First-principles data

crystal, space group, theory, average DOS within approximately ±0.4 eV of the Fermi level [states/eV per atom]
orthorhombic TiRhP, "Pnma, orthorhombic", HSE06, 0.201